| formula | space group | method | C–C nearest-neighbor distance [Å] | d_NN(Cu–C) [Å] | d_NN(Rb–C) [Å] |
|---|---|---|---|---|---|
| CuRbC2 | P4/mmm, No. 123 | r2SCAN meta-GGA | 1.25 | 1.83 | 3.24 |